When Ti2CrWC4 (R-3m) is calculated with LDA (VWN) (remark: doubtful: it includes the strain energy of another functional's geometry), the energy of mixing from TiCrC2 and TiWC2 in the R-3m structure is 10.48 meV/atom.